Calculated properties

## rutile TiO2, (101) film at -0.5% biaxial strain, space group P21/c
DD-PBE0 on r2SCAN+rVV10 geometries results
remark: not checked against measurements
calculated bandgap: 3.01 eV

## Lu-substituted rutile TiO2 (12-f.u. supercell, 2 Lu_Ti, 1 oxygen vacancy), unstressed, most stable arrangement identified, Pm space group
HSE06 on r2SCAN+rVV10 geometries results
remark: not checked against measurements; the rutile cell can't hold a distortion that may lower it; 4f levels left out
calculated bandgap: 3.58 eV

## non-polar orthorhombic (Pbcn) HfO2 with V on 12.5% of the cation sites and charge-compensating vacancies on 3.12% of the cation sites, relaxed lattice parameters and positions (zero stress), one Hf27V4O64 SQS, no configurational averaging
HSE06 on r2SCAN+rVV10 geometries results
remark: not checked against measurements
calculated bandgap (counting any defect levels): 3.62 eV

## polar orthorhombic (Pca21) Hf0.5Zr0.5O2 with B on 6.25% of the cation sites and compensating vacancies on 1.56% of the O sites, stress-free, one quasi-random Hf15Zr15B2O63 cell, lowest unconstrained path found for polarization reversal in 32 formula units
HSE06 on r2SCAN+rVV10 geometries results
calculated bandgap (at the transition state): 5.44 eV

## P42/nmc tetragonal HfO2, Mg on 3.12% of cation sites, compensating O vacancies on 1.56% of O sites, in-plane cell vectors of the polar phase's (111) plane scaled by +3% biaxial strain, own orientation of lowest energy, one special quasi-random Hf31MgO63 cell
HSE06 on r2SCAN+rVV10 geometries results
remark: not checked against measurements; the tetragonal cell is distorted, and is tetragonal only on average
calculated bandgap (counting any defect levels): 5.77 eV

## bilayer of α-In2Se3 (fourfold side up) on α-In2Se3 (fourfold side down) in AbBcA BcAaB stacking, atomic planes listed from the bottom, A/B/C for anions and a/b/c for cations
HSE06 on r2SCAN+rVV10 geometries results
remark: not checked against measurements
calculated bandgap: 1.37 eV

## rocksalt-structured GaN with substitutional Sc at a cation fraction of 4.17%, relaxed lattice parameters and positions (zero stress), one Ga46Sc2N48 SQS, no configurational averaging
HSE06 on r2SCAN+rVV10 geometries results
remark: this method missed its lab check
calculated bandgap (counting any defect levels): 1.94 eV

## the 180° domain wall on (11-20) in wurtzite BeO, the armchair inversion boundary
r2SCAN+rVV10 results
remark: not checked against measurements; small changes of the gap are unreliable
calculated bandgap (of a single domain, on the supercell's k-mesh): 8.54 eV
calculated bandgap (with the walls, on the supercell's k-mesh): 8.44 eV
valence-band offset relative to a single domain: 0.08 eV
conduction band offset relative to a single domain: -0.02 eV

## Pca2₁ Hf0.5Zr0.5O2 with Y on 6.25% and Ta on 6.25% of the cation sites, fully relaxed, one Hf14Zr14Y2Ta2O64 SQS, lowest unconstrained polarization switching pathway found for 32 f.u.
HSE06 on r2SCAN+rVV10 geometries results
calculated bandgap (at the transition state): 5.52 eV

## antipolar o-ZrO2 (Pbca) with 3.12% of cation sites occupied by In and 3.12% by Nb, relaxed lattice parameters and positions (zero stress), one Zr30InNbO64 SQS, no configurational averaging
LDA results
remark: not checked against measurements
calculated bandgap (counting any defect levels): 3.23 eV

## antipolar o-Hf0.5Zr0.5O2 (Pbca) with 12.5% of cation sites occupied by La and 12.5% by Ta, relaxed lattice parameters and positions (zero stress), one Hf12Zr12La4Ta4O64 SQS, no configurational averaging
LDA results
remark: not checked against measurements
calculated bandgap (counting any defect levels): 3.17 eV

## Ce-doped wurtzite Zn0.67Mg0.33O with Ce on 4.17% of cation sites and charge-compensating vacancies on 4.17% of cation sites, relaxed lattice parameters and positions (zero stress), one Zn28Mg16Ce2O48 SQS, no configurational averaging
LDA results
remark: the same calculation in HSE06 missed its lab check
calculated bandgap (counting any defect levels): 1.43 eV